First-principles data

| Crystal | Case | Theory | Remark | Lower limit of log10 of the uptake rate on Ru(0001) over that on crystalline HfO2 (150 °C) | Lower limit of log10 of the uptake rate on Ru(0001) over that on crystalline HfO2 (250 °C) | Lower limit of log10 of the uptake rate on Ru(0001) over that on crystalline HfO2 (350 °C) | Upper limit of log10 of the uptake rate on Ru(0001) over that on crystalline HfO2 (150 °C) | Upper limit of log10 of the uptake rate on Ru(0001) over that on crystalline HfO2 (250 °C) | Upper limit of log10 of the uptake rate on Ru(0001) over that on crystalline HfO2 (350 °C) |
|---|---|---|---|---|---|---|---|---|---|
| bare Ru(0001) versus hydroxylated monoclinic HfO2(-111), with 2.3 terminal OH and 2.3 bridging OH per nm² | initial uptake of RuO4 with no inhibitor, precursor at 10 Pa | transition-state theory on r2SCAN+rVV10 (no better than guessing on published processes) | this method missed its lab check on sticking probabilities; first steps on ideal surfaces, not a film's selectivity; the limits are for a further step that takes 1 s or no time; this approach missed its lab check on selectivity; uptake on Ru(0001) may be too high; uptake on crystalline HfO2 may be too low | 0.0 | 0.0 | 2.1 | 6.2 | 8.4 | 9.9 |